Compound  Symmetry  Case  Theory  Remark  Result
ordered MoSe₀.₅Te₁.₅  P2/m, no. 10  As substitutional on Se (AsSe), 1/4 substitution  rVV10  doubtful  substitutional energy 1.17 eV
ZnTiO3  Cmc21  (110) surface, 11.8 Å film  DFT-LDA  doubtful: it includes the strain energy of another functional's geometry  surface formation energy 1.29 J/m^2